The reaction [CH2O]* + Mo(NtBu)2(NMe2)2 → NMe2* + [CH2O]Mo(NtBu)2(NMe2)* (Mo(NtBu)2(NMe2)2 = bis(tert-butylimido)bis(dimethylamido)molybdenum) at a full inhibitor layer of trimethoxy(propyl)silane (bound by Si(nPr)(OMe)3 → SiC5H13O2* + CH2O* + ½ H2; 2.0 per nm²), less one molecule per cell, on clean W(110) surface (1.48 nm² periodic slab model) was studied in r2SCAN+rVV10 (remark: an unconfirmed saddle; the reference layer relaxed to a lower form), where its net Bader charge of the reacting W atom at the TS equals 0.39 e, its net Bader charge of the reacting O atom at the TS equals -1.16 e, its net Bader charge of the reacting Mo atom at the TS equals 2.26 e and its net Bader charge of the reacting N atom at the TS equals -1.16 e.